Within ωB97X-D3(BJ), gaseous La(SH)3 (name: tris(sulfanyl)lanthanum) is found to have a La(center)–S(ligand) distance of 2.685 angstrom and an angle between two La–S bonds of 120 °.

electron-impact polar dissociation of BeS gas to S⁻ + Be⁺ was studied in B2GP-PLYP-D3(BJ)//ωB97X-D3(BJ) (remark: not checked against measurements), where its thermodynamic energy threshold E_thr at 0 K equals 10.22 eV.

Within r2SCAN+rVV10, an inhibitor layer of CF3COOH (bound by CF3COOH + OH* → C2O2F3* + H2O) on amorphous Al2O3 film surface with an areal OH density of 7.2/nm² (A = 1.11 nm², θ = 0.9 molecules nm⁻²) (remark: one patch of a glass that a learned potential made; the slab has a lower form) is found to have an average length of the O–Al bonds anchoring the molecules to the surface of 2.06 angstrom, a mean Bader (QTAIM) charge of a molecule's largest adsorbed fragment of -0.92 e and a change in the cell's dipole moment from the uninhibited surface (positive if its positive end points outward) of 0.01 e Å.

Within B2GP-PLYP-D3(BJ)//ωB97X-D3(BJ), Sb⁺ production in the gas phase through e⁻ + SbF → Sb⁺ + F + 2e⁻ (remark: not checked against measurements; an atom's spin-orbit lowering may be too small) is found to have a thermodynamic energy threshold E_thr at 0 K of 12.73 eV.